{"formula": "reaction Si3H8* → SiH3SiH2SiH2* + H* on Si-terminated IrSi(011) (axes b < a < c) precovered with 4.4 PF3 per nm²", "case": "1.57 nm² surface supercell", "xc": "optB88-vdW//rev-vdW-DF2", "remark": "not checked against measurements", "reaction energy (each species adsorbed separately) [eV]": -0.42}
{"formula": "surface reaction C₂H₄* + O* ⟶ CH₂CH* + OH* on the Ir(100) slab", "xc": "r2SCAN+rVV10//rev-vdW-DF2", "remark": "not checked against measurements", "reaction energy (each species adsorbed separately) [eV]": -0.58}